First-principles data

compound  system  theory  remark  distance of closest approach (at 1 eV) [Å]  distance of closest approach (at 3 eV) [Å]  distance of closest approach (at 10 eV) [Å]  distance of closest approach (at 30 eV) [Å]  distance of closest approach (at 100 eV) [Å]  distance of closest approach (at 300 eV) [Å]
an isolated pair of neutral C and Tc atoms  lowest electronic state found, head-on collision, by centre-of-mass energy  scalar-relativistic MP2  not checked against measurements  1.244  1.210  1.124  0.990  0.801  0.605